DFT results

DFT-r2SCAN predicts that a lanthanum-for-aluminum substitution paired with a carbon-for-aluminum substitution in alpha-alumina [#167] (most stable geometry for each charge state) (remark: the supercell may bias an open shell's anisotropy; not checked against measurements) has a biaxial strain coefficient of the formation energy ((001) plane, tensile strain positive) in charge state +2, Fermi energy at the valence-band maximum of -277 meV/%, a rate of change of the formation energy with uniaxial-stress tensile strain along [100], q = +2, Fermi energy at the valence band edge, lowest value over orientations of -137 meV/% and a max. dE_f/dε over orientations (uniaxial stress ∥ [100], tensile ε > 0, q = +2, E$_F$ = E$_{VBM}$) of -41 meV/%.

DFT-HSE06 gives Ca on Hf's site next to N on O's site in monoclinic HfO2 [P21/c] (in its lowest form at each charge) (remark: the supercell may bias an open shell's anisotropy; not checked against measurements) a biaxial strain coefficient of the formation energy ((001) plane, tensile strain positive) in charge state +2, Fermi energy at the valence-band maximum of -201 meV/% and a strain sensitivity of the charged-state formation energy at the VBM, q = +2, uniaxial tensile stress along [100], signed per unit tensile strain of -43 meV/%.